1. Zn3InN3 in P2: DFT-r2SCAN crystal density 6.51 g cm⁻³, energy relative to competing phases 98 meV per atom, cohesive energy 2.98 eV per atom, Fermi-level density of states 0.00 per eV per atom
2. Ti2RuO5 in C2/c, no. 15: r2SCAN+U crystal density 5.41 g cm⁻³, energy relative to competing phases 111 meV per atom